{"compound": "amorphous InGaZnO4 quenched at 3 K/ps", "system": "hydroxyl's H at interstitial H (charge -1; with two electrons trapped on metals)", "method": "r2SCAN", "remark": "such values missed their lab check, which had only other elements; a learned potential made the glass; some sites may ionize in a larger cell; some sites aren't minima in HSE06; most sites include a lasting rearrangement of the glass; most sites are probably less stable than at charge +1", "unsigned quadrupolar coupling C_Q of the ²H nucleus, average of 28 sites [MHz]": 0.236, "unsigned quadrupolar coupling C_Q of the ²H nucleus, lowest value among 28 sites [MHz]": 0.136, "highest absolute value of C_Q(²H) across 28 sites [MHz]": 0.312, "²H C_Q magnitude std. dev. (1σ, 28 sites) [MHz]": 0.047, "mean magnitude of the ²H quadrupolar coupling constant C_Q over the 3 sites whose O is bonded to 1 Ga and 1 Zn [MHz]": 0.228, "mean magnitude of the ²H quadrupolar coupling constant C_Q over the 3 sites whose O is bonded to 2 In and 1 Zn [MHz]": 0.224}